{"compound": "PtAl2", "space_group": "I4/mcm, #140", "method": "optB86b-vdW", "calculated bandgap energy [eV]": 0.00, "expt.": "PtAl2 (Fm-3m): band gap = 0 eV (a metal, no gap)"}